PW91 run on tetragonal NiPd₂PtSi₄ (space group P4mm, no. 99), -1.2% biaxial strain in the (001) plane (remark: doubtful: the k-mesh, or the interpolation on it, may be too coarse) finished: electronic density of states near the Fermi level (within about 0.2 eV) = 0.270 states/eV per atom
SCAN run on monoclinic SnCuAg₂ (space group P2₁/m, no. 11), -2.25% biaxial strain in the (010) plane finished: electronic density of states near the Fermi level (within about 0.2 eV) = 0.245 states/eV per atom
LDA run on hexagonal VNbS₄ (space group P-6m2, no. 187) finished: electronic density of states near the Fermi level (within about 0.2 eV) = 0.869 states/eV per atom, spin polarization P close to the Fermi level = -10.14 %, max. atomic spin moment ms = 0.342 μ_B
LDA run on tetragonal Ru₅Nb₂Ta₂Ti (space group P4/mmm, no. 123), +3% biaxial strain in the (001) plane, other dimensions held finished: electronic density of states near the Fermi level (within about 0.2 eV) = 1.039 states/eV per atom
RPBE run on GaIn₂Se₄, atomically thin sheet finished: electronic density of states near the Fermi level (within about 0.2 eV) = 0.424 states/eV per atom
PBE run on cubic RuSi₂ (space group Fm-3m, no. 225), on the lattice of CoSi2 finished: electronic density of states near the Fermi level (within about 0.2 eV) = 0.603 states/eV per atom, Fermi velocity averaged over the Fermi surface = 6.514 10⁵ m/s
PBE+U+D3(BJ) run on trigonal Cu₂MgSiO₄ (space group P-3m1, no. 164) (remark: doubtful) finished: electronic density of states near the Fermi level (within about 0.2 eV) = 0.321 states/eV per atom
PBE run on cubic OsMg₄N₄ (space group P-43m, no. 215) finished: electronic density of states near the Fermi level (within about 0.2 eV) = 0.513 states/eV per atom, spin polarization P close to the Fermi level = -31.42 %